Calculated properties

[GGA-PBEsol] Ag1 La4 Li1 Mg6 (space group Fmm2, orthorhombic): B_0 = 37 GPa
[SevenNet-l3i5 (machine-learned potential)] B2 O6 Pb1 Zr1 (space group R3̄, rhombohedral): B_0 = 102 GPa
[r²SCAN] O8 Si3 Ti1 (space group P2/m, monoclinic): B_0 = 289 GPa
[GGA-PBEsol] Ag4 S2 Se1 Sn2 Te3 (space group P1, triclinic): B_0 = 49 GPa
[GGA-PBEsol] Al2 C2 Hf1 Sc3 (space group P3m1, trigonal): B_0 = 103 GPa
[GGA-PBEsol] Cd1 Ga1 In1 Se2 Te2 (space group C2, monoclinic): B_0 = 30 GPa
[SevenNet-0 (machine-learned potential)] As1 C1 Ti2 (space group R3̄m, rhombohedral) (remark: doubtful: it relaxed to a cell whose proportions differ from the given one's by over 8%): B_0 = 152 GPa
[GGA-PBEsol] In1 Mg2 Y3 (space group P4/mmm, tetragonal): B_0 = 51 GPa
[GGA-PBEsol] Bi1 Lu2 O6 Y1 (space group R3, rhombohedral): B_0 = 139 GPa
[SevenNet-0 (machine-learned potential)] Sr2Ge (space group Fm-3m): B_0 = 24 GPa
[SevenNet-0 (machine-learned potential)] Al1 Ir1 Ta1 (space group P6̄2m, hexagonal): B_0 = 192 GPa
[GGA-PBEsol] Ge1 Hf2 O8 Sn1 (space group Cmmm, orthorhombic): B_0 = 217 GPa
[GGA-PBEsol] Mo1 N5 Nb4 (space group P6̄m2, hexagonal): B_0 = 346 GPa
[HSE] Cd1 Ir5 (space group P4/mmm, tetragonal): B_0 = 289 GPa
[PET-MAD-S 1.6 (machine-learned potential)] Cu2 Pb1 S2 Se1 (space group Imm2, orthorhombic): B_0 = 63 GPa
[HSE] Al1 Co1 Hf1 Ru1 (space group F4̄3m, cubic): B_0 = 206 GPa